Task: estimate the WC result for tetragonal CrNbN [P4/nmm, tetragonal] (strained +4.5% in shear between [100] and [001]).
Answer: electronic DOS in a window of about ±0.2 eV centered on the Fermi energy 0.386 states/eV per atom

Task: estimate the DFT-LDA result for tetragonal ScAg₂Ge [P4/mmm, tetragonal].
Answer: enthalpy of formation -0.33 eV atom⁻¹

Task: estimate the HSE06 hybrid DFT result for orthorhombic TlLaOSe₂ [Aem2, orthorhombic].
Answer: m_e* 1.32 m_e

Q: What does HSEsol give for orthorhombic SnAgZnBaGe [Imm2, orthorhombic]?
A: The cell volume per atom is 23.6 Å³ per atom.

Task: estimate the SCAN result for tetragonal Al₄AgNi₂Co [P4/mmm, tetragonal].
Answer: electronic DOS in a window of about ±0.2 eV centered on the Fermi energy 0.523 states/eV per atom

Task: estimate the rev-vdW-DF2 result for rhombohedral InRh₂Ba [R3̄m, rhombohedral].
Answer: cell volume per atom 25.6 Å³ per atom

Task: estimate the HSE06 hybrid DFT result for Sr2Ca2Sb2S [I4/mmm] (on the lattice of Sr2Ca2Bi2S) (remark: without LO-TO splitting).
Answer: ω_max(Γ) 391 cm⁻¹

Task: estimate the TASK result for tetragonal Zn₂CaSrCl₈ [I4̄, tetragonal] (strained +1.8% in shear between [001] and [110]).
Answer: calculated lowest direct band-gap energy E_dir 6.574 eV

Q: What does DFT (PBEsol) give for LiAl3As2Se2 [P-4m2]?
A: The ε_s is 9.3.

Q: What does B3LYP give for Cs4Na2Li2TeSe3 [Fmm2] (remark: without LO-TO splitting)?
A: The ω_max(Γ) is 261 cm⁻¹.

Task: estimate the DFT-LDA result for orthorhombic InB₃Sb₂As₂ [Amm2, orthorhombic] (remark: without LO-TO splitting).
Answer: ω_max(Γ) 608 cm⁻¹

Q: What does DFT (PBEsol) give for orthorhombic Zn₂Mg₂S₃Te [Amm2, orthorhombic]?
A: The lowest q = 0 optical phonon frequency ν_opt (minus sign if imaginary) is 45.90 cm⁻¹.